First-principles data

GdIBr2 [C2/m] by r²SCAN+rVV10 → compression modulus 13 GPa
K4SiSe4 [P4_2/nmc] by r²SCAN+rVV10 → compression modulus 22 GPa
face-centered cubic palladium by r²SCAN+rVV10 → compression modulus 196 GPa [experiment: bulk modulus 180 GPa (fcc)]
Ca2Pd2Sb [C2/c] by r²SCAN → compression modulus 70 GPa
CrP2O7 [P2_1] by r²SCAN+rVV10 → compression modulus 70 GPa
Ag2PbTeS2 [Imm2] by r²SCAN+rVV10 → compression modulus 47 GPa
As2TeSe6 [C2/m] by r²SCAN+D4 → compression modulus 36 GPa
Ag8Hg16In7ZrSe32 [P1] by r²SCAN+rVV10 → compression modulus 42 GPa
Sc3Sb2Se [C2/m] by r²SCAN → compression modulus 74 GPa
HfAsTe [Immm] by r²SCAN → compression modulus 85 GPa
double perovskite Ca2InTaO6 by r²SCAN → compression modulus 165 GPa
HfTaB4 [P6/mmm] by r²SCAN → compression modulus 286 GPa
La8Hf15Ir16Au [P-4m2] by r²SCAN → compression modulus 136 GPa
Ca3La2Ag3CrF18 [P1] by r²SCAN → compression modulus 69 GPa
HfRuSi [Ima2] by r²SCAN → compression modulus 215 GPa
Ag2ZnGeTe4 [I-42m] by r²SCAN → compression modulus 46 GPa
MgHg2Te3 [P3m1] by r²SCAN+rVV10 → compression modulus 41 GPa
NdPtAl3 [I4mm] by r²SCAN → compression modulus 102 GPa
Sc9Te2 [Cmc2_1] by r²SCAN+rVV10 → compression modulus 66 GPa
SrSbO3 [P2_1/c] by r²SCAN → compression modulus 139 GPa
B2CS [I-42d] by r²SCAN+rVV10 → compression modulus 222 GPa
Zn3BeSe4 [I-42m] by LDA → compression modulus 74 GPa
Lu3PdAl3Ge2 [P-62m] by r²SCAN+rVV10 → compression modulus 105 GPa
ErUTe4 [Imm2] by r²SCAN+rVV10 → compression modulus 51 GPa